## unsupported 2-cation-layer Hf<sub>0.5</sub>Zr<sub>0.5</sub>O<sub>2</sub> (001) slab cleaved from the tetragonal P42/nmc phase, indexed on a 3.6 × 3.6 × 5.2 Å cell, Hf and Zr in alternate planes, in-plane lattice relaxed, with areas as cut, bare, held to its symmetry
r2SCAN+rVV10 results
remark: not checked against measurements; keeps its phase only while its symmetry is held
effective CN in cation plane 1, numbered from the surface inward and averaged over both faces: 4.9

## free-standing (001) slab of polar orthorhombic (Pca21) HfO<sub>2</sub> with 3 cation layers, c as the polar axis, 1×2 slab, 1 O²⁻ removed from the negative side and placed on the positive side in each 52 Å² cell
r2SCAN+rVV10 results
remark: not checked against measurements; it may have no barrier to the lower form; only metastable
ECN of cation layer 1 from the P+ surface: 4.8
ECN of cation layer 2 from the P+ surface: 6.5
ECN of cation layer 3 from the P+ surface: 5.1

## free-standing (110) slab of polar orthorhombic (Pca21) ZrO<sub>2</sub> with 8 cation layers, uncapped clean surfaces, c-axis polar
r2SCAN+rVV10 results
remark: not checked against measurements
effective CN in cation plane 1, numbered from the surface inward and averaged over both faces: 5.2
effective CN in cation plane 2, numbered from the surface inward and averaged over both faces: 6.6
effective CN in cation plane 3, numbered from the surface inward and averaged over both faces: 6.8
effective CN in cation plane 4, numbered from the surface inward and averaged over both faces: 6.8